HNMe2 adsorbed on diamond(111), with one H on each top C atom, associative (non-dissociative) adsorption at 1.14 nm⁻² by r²SCAN+rVV10 -> shortest nonbonded distance from adsorbate N to surface H 2.69 Å